First-principles data

α-Al2O3 (R-3c), N on O's site next to interstitial Cu, charge +3, spin 3/2, about C1 symmetry, nucleus: N with 1 Cu at 1.93 Å and 4 Al at 1.96 to 2.27 Å, part of the defect and with the most spin by r2SCAN on HSE06 geometries (remark: in a test radical the isotropic part was over 25% off the all-electron value) → isotropic ¹⁴N hyperfine coupling a 20.0 MHz, axial ¹⁴N hyperfine coupling b (A∥ = a + 2b) -8.95 MHz
bare Mo(110) surface, band of the O-C stretch of CH bonded to two C and O (mixed with the C-C stretch of CH3 bonded to C; one mode per cell) at the reacting site after the step AlMe2(OiPr) → AlMe(OiPr)* + Me*, computational cell 1.1 nm² in area by PBEsol (remark: such values missed their lab check in r2SCAN+rVV10; the product may have lower forms) → harmonic wavenumber 809 cm-1
hydroxylated α-cristobalite SiO₂(101) (4.9 OH/nm², as single silanols) with 1.2 HCl/nm² added, recoil ejection of H2O from the surface, H₂O launched as a whole along the outward normal, its O having 1 bond to surface Si and lying 1.40 Å below the outermost atom, 1.63 nm² surface cell, T = 0 K by r2SCAN molecular dynamics (remark: not checked against measurements) → outward kinetic energy left to the H2O once it has escaped (estimated after a recoil of 7.674 eV) 0.56 eV, outward kinetic energy left to the H2O once it has escaped (estimated after a recoil of 9.011 eV) 1.95 eV
amorphous oxide of In and Ga in the atomic ratio 1:5, Ga atom (with a share of the trapped electrons; neighbours O at 1.92, 1.93, 1.97 and 2.11 Å; nearest metal Ga at 2.50 Å; 1.78 Å from the defect) at an O vacancy holding one H (charge -1; as H on metal; the missing O was bonded to 3 Ga; nearest metals Ga at 1.8 Å, Ga at 1.8 Å, Ga at 2.0 Å, Ga at 3.3 Å and Ga at 3.6 Å) by r2SCAN (remark: a learned potential made the glass; metals trap two of the electrons, and in HSE06 such forms are almost never as stable as charge +1) → gain of s electrons in the atom's sphere (relative to the same atom without the defect) 0.07
amorphous oxide of In and Ga in the atomic ratio 1:2, Ga atom (bonded to 5 O; 3.89 Å from the defect) at interstitial H (charge -1; as H on metal; nearest metals Ga at 1.5 Å, In at 2.7 Å, Ga at 2.8 Å, Ga at 3.5 Å and Ga at 3.6 Å) by HSE06 on r2SCAN geometries (remark: such values missed their lab check; a learned potential made the glass; usually not the lowest form at this charge; includes a lasting rearrangement of the glass) → quadrupole coupling C_Q of ⁷¹Ga -25.3 MHz
Si(100)-(2×1), with one OH and one H on each dimer, and every OH on the same side of the row, O atom (in C4H12O4Ti; bonded to C and Ti, and to Si of the surface) of reacted Ti(OMe)4 (turned into C4H13O5Ti (with OH from the slab, on Si)), coverage 0.85 per nm² by HSE06 ΔSCF on r2SCAN+rVV10 geometries (remark: its lab check passed, but had no case like this; the surface is metastable, as it has a lower form; other products may be lower) → core-level O 1s binding energy (from the vacuum level of the adsorbate-free surface, calibrated to one measured line) 537.04 eV
gas-phase ligand exchange SiH(CH3)3 + Si(CH3)3(N(CH3)2) → SiH(CH3)2(N(CH3)2) + Si(CH3)4 by ωB97X-D3(BJ) → Si-N distance (new bond in the first product) 1.73 Å, Si-N Mayer bond order (new bond in the first product) 1.09, Hirshfeld charge on the Si in the first product 0.39 e, Si-C distance (new bond in the second product) 1.88 Å, Si-C Mayer bond order (new bond in the second product) 1.12, Hirshfeld charge on the Si in the second product 0.39 e
InP, antisite P on the In sublattice, charge +1, Td symmetry, local vibrational mode: the 2nd highest of 4, mostly of atoms other than the defect's P, 3-fold degenerate, in a phonon gap by r2SCAN (remark: its lab check passed, but had no case like this; the structure changed as it relaxed; the cell may be too small) → harmonic wavenumber 275 cm-1, harmonic wavenumber (64-site cell, one k-point) 277 cm-1
ordered Hf₀.₅Zr₀.₅O₂ (Pc, No. 7), Sc–Sc complex (Sc_Hf–Sc_Hf), polar orthorhombic phase, Hf and Zr in alternate (001) planes, charge -1, spin 1/2, about C1 symmetry, nucleus: O with 2 Sc at 2.15 to 2.25 Å and 1 Zr at 2.25 Å, with the most spin by HSE06 (remark: this charge is never the stable one) → principal ¹⁷O hyperfine value (smallest in size) 78.2 MHz, principal ¹⁷O hyperfine value (middle in size) 79.2 MHz, principal ¹⁷O hyperfine value (largest in size) -294 MHz, core-polarization part of the isotropic ¹⁷O hyperfine coupling 106 MHz
GaAs, C–vacancy complex (C_As–V_Ga), total magnetic moment 1 μB for q = -1 and 2 μB for q = -2, metastable configuration at q = -1 by HSE06 (remark: may be a broken-symmetry spin state; the pair isn't bound at some charges) → transition level above valence band (-1/-2) 0.35 eV, transition level below conduction band (-1/-2) 1.00 eV
(1̄11)-oriented monoclinic ZrO₂ after surface hydroxylation (4.5 × 10¹⁴ OH/cm² in bridging sites), N atom (bonded to 2 C and Zr, and to Zr of the surface; one of 2 alike) of intact adsorbed Zr(NMe2)4, adsorbed at a surface density of 0.75 × 10¹⁴ per cm² by PBEsol ΔSCF on r2SCAN+rVV10 geometries (remark: not checked against measurements; a bond of the surface opens) → core-level N 1s binding-energy shift (relative to N bonded to 2 C and Zr in gaseous Zr(NMe2)4) -0.44 eV
monoclinic HfO2 (P21/c), Sr on Hf's site next to W on Hf's site, charge -1, spin 1/2, about C1 symmetry, nucleus: Hf with 7 O at 2.06 to 2.26 Å, 3.45 Å from the atom with the most spin by DD-PBE0 on HSE06 geometries → net spin on the atom (in its Voronoi cell) 0.003 electrons